Crystal & Space group & Case & Theory & Remark & Result \\
\hline
W$_{5}$MoN$_{6}$ & #156 & niobium dopant on a tungsten site (site 5 of 5), substituted fraction x = 1/20 & SG4 & - & near-Fermi-level density of states (DOS, window half-width ≈ 0.4 eV) 0.672 states/eV per atom \\
Ga4Al3N5P2 & Cm & neutral Al vacancy (site 1 of 3), 28-atom cell & r²SCAN+D4 & doubtful & total spin moment per cell 0.500 μ_B; largest atomic spin magnetic moment 0.175 μ_B \\
Nb$_{2}$Co$_{7}$ & - & (001) film, approx. thickness 12 Å, Ni instead of the outermost Co & HSE12s & - & near-Fermi-level density of states (DOS, window half-width ≈ 0.2 eV) 0.361 states/eV per atom; near-E$_{F}$ spin polarization 18.15 %; largest atomic spin magnetic moment 2.242 μ_B \\
strontium molybdate & #14 & (001) slab, film 3.5 angstroms in thickness & HSE & - & ionization potential (IP) 8.2 eV \\
tantalum triselenide & #11 & sheet, 1-layer-thick film & PET-OMat-S (machine-learned potential) & doubtful: it includes the strain energy of another functional's geometry & formation energy from the elements -0.6 eV atom⁻¹ \\
TaRh3 & P63/mmc & - & GGA-PBEsol & - & near-Fermi-level density of states (DOS, window half-width ≈ 0.4 eV) 0.587 states/eV per atom \\
Sc5Cu2 & C2/c & neutral He interstitial, 28-atom cell, Sc-rich & r²SCAN & - & formation energy E$_{f}$ 1.7 eV \\
Ba$_{2}$MgS$_{2}$I$_{2}$ & #139 & - & HSE & - & lattice constant a 5.005 Å; unit-cell parameter c 17.89 Å; mass density 4.571 g/cm³; mean nearest-neighbour (NN) spacing 2.908 Å; shortest interatomic distance 2.502 Å \\
Nb$_{4}$VSn$_{2}$ & #166 & (0001) slab, film 13.1 angstroms in thickness & GGA-PBEsol & - & computed E$_{g}$ 0.0 eV \\
Hf$_{2}$PdNi$_{3}$Al$_{2}$ & #156 & (11-20) slab, film 8.2 angstroms in thickness & r²SCAN+rVV10 & - & near-Fermi-level density of states (DOS, window half-width ≈ 0.2 eV) 0.601 states/eV per atom \\
PbGe$_{2}$Si$_{5}$ & #42 & - & r²SCAN & - & photon energy at which the absorption coefficient reaches 10 μm⁻¹ 1.872 eV; R(589 nm) 45.77 %; refractive index n (λ = 589 nm) 4.957; optical constant k at λ = 589 nm 1.037; refractive index n (λ = 193 nm) 0.956; optical constant k at λ = 193 nm 2.590 \\
RuAl$_{6}$Si$_{2}$ & #189 & - & GGA-PBEsol & without LO-TO splitting & highest optical phonon frequency at Γ 359 cm^-1 \\
Cs$_{2}$Hg$_{3}$Ge$_{2}$S$_{8}$ & #2 & - & GGA-PBEsol & - & formation energy from the elements -0.6 eV atom⁻¹ \\
ScCuIn & #189 & - & GGA-PBEsol & without LO-TO splitting & highest optical phonon frequency at Γ 221 cm^-1 \\
Al$_{2}$SiTe & #122 & - & GGA-PBEsol & without LO-TO splitting & highest optical phonon frequency at Γ 464 cm^-1 \\
HfAg3S4 & P-43m & neutral Ag-on-Hf antisite, 32-atom cell & r²SCAN & - & near-Fermi-level density of states (DOS, window half-width ≈ 0.4 eV) 0.679 states/eV per atom \\